Calculated properties

Compound; Symmetry; System; Functional; Remark; Electronic DOS in a window of about ±0.2 eV centered on the Fermi energy [states/eV per atom]
ScZrInGa(110); P4mm; 4.3 Å slab; TASK; doubtful; 1.107